Formula  Symmetry  Case  Functional  Remark  Result  measured
MnFe  P4/mmm, no. 123  -  PBE  doubtful  lowest ω_opt(Γ) (< 0 if imaginary) 163.7 cm^-1  -
BaCaMn2O6  P-6m2, no. 187  -  PET-OMat-S (machine-learned potential)  -  lowest ω_opt(Γ) (< 0 if imaginary) -137.1 cm^-1  -
LuTaO4  P-4m2  -  MACE-MPA-0 (machine-learned potential)  -  lowest ω_opt(Γ) (< 0 if imaginary) -123.3 cm^-1  -
CSi3O8  C2/m, no. 12  -  PBEsol  -  lowest ω_opt(Γ) (< 0 if imaginary) -416.2 cm^-1  -
MgZn3S4  P3m1, no. 156  -  r²SCAN+D3(BJ)  -  lowest ω_opt(Γ) (< 0 if imaginary) 52.82 cm^-1  -
cubic perovskite CsCaCl3  Pm-3m  -  MACE-MPA-0 (machine-learned potential)  -  lowest ω_opt(Γ) (< 0 if imaginary) 42.78 cm^-1  -
MgAgZn2  Fm-3m, no. 225  under 8 GPa  PBEsol  -  lowest ω_opt(Γ) (< 0 if imaginary) 144.7 cm^-1  -
Na2MoO4  Fd-3m  +2% biaxial strain in the (001) plane  r2SCAN  -  lowest ω_opt(Γ) (< 0 if imaginary) 111.0 cm^-1; average ε_∞ 2.772; directionally averaged long-wavelength refractive index 1.665; birefringence (n_e − n_o) -0.012  unstrained Na2MoO4 (Fd-3m): refractive index 1.714
In2MoO6  P4_2/mnm, no. 136  -  r2SCAN  -  lowest ω_opt(Γ) (< 0 if imaginary) 62.75 cm^-1  -
α-SnO  P4/nmm, no. 129  biaxial ε_∥ = -3%, (001) plane  PBE+D3(BJ)  -  lowest ω_opt(Γ) (< 0 if imaginary) 117.2 cm^-1  -
Li2BiGaO4  P-3m1  -  LDA  -  lowest ω_opt(Γ) (< 0 if imaginary) -140.9 cm^-1  -
SnSi7  Amm2  -  LDA  -  lowest ω_opt(Γ) (< 0 if imaginary) 61.11 cm^-1  -